Computed values

- GaAlTe₅ (Cmc2₁): r2SCAN+rVV10 average distance from Al to its 4 nearest neighbors 2.657 Å
- AlScY₄O₉ (P2₁/c): PBEsol average distance from Al to its 4 nearest neighbors 1.768 Å, average distance from Sc to its 4 nearest neighbors 1.938 Å
- AlAgTe₂ (P2₁/c): HSE06 average distance from Al to its 4 nearest neighbors 2.635 Å
- InAlCu₄S₆ (Cm): r²SCAN average distance from Al to its 4 nearest neighbors 2.278 Å, average distance from In to its 4 nearest neighbors 2.468 Å
- GaAl₃Zn₂Se₄S₄ (P222): PBEsol average distance from Al to its 4 nearest neighbors 2.324 Å
- Al2InGaSe2S2 (Cm): r2SCAN+D3(BJ) average distance from Al to its 4 nearest neighbors 2.427 Å
- AlPd₂S₃ (Cm): r²SCAN average distance from Al to its 4 nearest neighbors 2.285 Å
- Al4Ga2AsP5 (P1): r²SCAN average distance from Al to its 4 nearest neighbors 2.383 Å